Simulation summary

r2SCAN+rVV10 predicts that Ag2ZnSiSe4 (space group I222) has a magnetic moment of 0.00 μB/atom.
r2SCAN meta-GGA predicts that NaCa₃SbO₆ (space group R3̄c) has a magnetic moment of 0.00 μB/atom.
HSE06 hybrid DFT gives SiC₅₃ (space group F4̄3m) a magnetic moment of 0.00 μB/atom.
r2SCAN meta-GGA gives La₄Ga₂O (space group I4/mmm) a magnetic moment of 0.00 μB/atom.
r2SCAN meta-GGA gives BaBe₃B (space group P6₃/mmc) (remark: the magnetic order is undecided) a magnetic moment of 0.07 μB/atom.
r2SCAN meta-GGA predicts that TlLaMo₂O₈ (space group I4̄) has a magnetic moment of 0.00 μB/atom.
DFT (PBEsol) predicts that zinc uranate (space group R3̄m) has a magnetic moment of 0.00 μB/atom.
HSE06+D3 gives GaSBr (space group Pca2₁) a magnetic moment of 0.00 μB/atom.
r2SCAN meta-GGA predicts that HfZrAl₁₉B₄₂ (space group Pm) has a magnetic moment of 0.00 μB/atom.
r2SCAN meta-GGA gives Pt₇Ge (space group I4mm) a magnetic moment of 0.00 μB/atom.
r2SCAN meta-GGA predicts that ZrNbFe3Rh (space group R3m) has a magnetic moment of 0.00 μB/atom.
r2SCAN+rVV10 gives Bi(SO₃)F (space group P2₁/m) a magnetic moment of 0.00 μB/atom.
revTPSS gives TaW8 (space group I4/mmm) a magnetic moment of 0.00 μB/atom.
r2SCAN meta-GGA predicts that Hg₈VMo₇O₃₂ (space group P2) (remark: the magnetic order is undecided) has a magnetic moment of 0.02 μB/atom.
PBE0 predicts that Cs₄TlPb₂BiF₁₂ (space group P1̄) has a magnetic moment of 0.00 μB/atom.
HSE06 hybrid DFT predicts that thorium brannerite (ThTi₂O₆) has a magnetic moment of 0.00 μB/atom.
SCAN predicts that Sr₃YAlNb₄SiO₁₄ (space group P2₁) has a magnetic moment of 0.00 μB/atom.
r2SCAN+rVV10 predicts that Cs₄PbSnGe₂ (space group I4̄) has a magnetic moment of 0.00 μB/atom.
r2SCAN+rVV10 gives tantalum disulfide (space group P6̄c2) (remark: the magnetic order is undecided) a magnetic moment of 0.00 μB/atom.
r2SCAN meta-GGA predicts that Mn9Cu2Al5 (space group R-3m) has a magnetic moment of 0.55 μB/atom.
HSE06 hybrid DFT predicts that double perovskite barium magnesium tungstate has a magnetic moment of 0.00 μB/atom.
r2SCAN meta-GGA gives CsHf12B27 (space group P-3m1) a magnetic moment of 0.00 μB/atom.
HSE06 hybrid DFT predicts that Ca₂ScAlO₅ (space group Pnma) has a magnetic moment of 0.00 μB/atom.
r2SCAN meta-GGA gives Hf₂Ta₃Si₄ (space group Pnma) a magnetic moment of 0.00 μB/atom.
r2SCAN+rVV10 gives Na₂Ba₄C₁₂H₇ (space group P6̄m2) a magnetic moment of 0.00 μB/atom.
r2SCAN meta-GGA gives KW₃Si₆N₁₂ (space group P6̄2m) a magnetic moment of 0.00 μB/atom.
r2SCAN meta-GGA gives In₂Ga₄O₉ (space group P3̄c1) a magnetic moment of 0.00 μB/atom.
r2SCAN meta-GGA predicts that LiZrPt₂ (space group Fm3̄m) has a magnetic moment of 0.00 μB/atom.
r2SCAN meta-GGA predicts that Mn₂Rh₂Sb (space group P4̄m2) has a magnetic moment of 1.04 μB/atom.
r2SCAN+rVV10 gives Ag₂PbZnS₄ (space group I4̄) a magnetic moment of 0.00 μB/atom.
r2SCAN+U predicts that Mn₂CrSbO₆ (space group P2₁) has a magnetic moment of 0.00 μB/atom.
r2SCAN meta-GGA gives LiReO4 (space group P42/nmc) a magnetic moment of 0.00 μB/atom.